orthorhombic PtCaAs (110) surface (No. 26), 7.8 Å thin film
functional: GGA-PBEsol
electron affinity (EA): 3.39 eV

CoPdNi4 (C2/m)
functional: GGA-PBEsol
cell parameter a: 10.78 Å
lattice parameter b: 2.532 Å
c lattice constant: 5.059 Å
volumetric mass density: 9.895 g/cm3
mean distance to the closest neighbouring atom: 2.454 Å
mean nearest-neighbour (NN) distance of cobalt for a coordination number of 12: 2.511 Å

Sb6SeTe8 (C2/m)
functional: HISS
electron band mass: 0.11 m0

cubic AuRhMg2 (No. 225)
functional: HSE
calculated E_gap: 0.00 eV